formula	functional	log10 of the contact resistivity in Ω cm²
sample 23 of the contact of amorphous Ti0.50Si0.50 on silicon with Si replaced by B at plane 2, site 1 (4 Si neighbours)	a tunnelling model on HSE06+SOC	-8.90
substitutional Sb on Si site 4 (1 Ti and 4 Si neighbors) in layer 2 of the a-Ti0.50Si0.50/Si interface (sample 15)	a tunnelling model on HSE06+SOC	-9.16
Sb for Ge in plane 4 (site 3, with 1 Ge and 3 Si as neighbours) at a contact of amorphous Ti0.50(Si,Ge)0.50 on Si0.5Ge0.5, sample 4	a tunnelling model on HSE06+SOC	-9.32
sample 14 of the contact of amorphous Ti0.50Si0.50 on silicon with Si replaced by Ga at plane 2, site 1 (4 Si neighbours)	a tunnelling model on HSE06+SOC	-8.66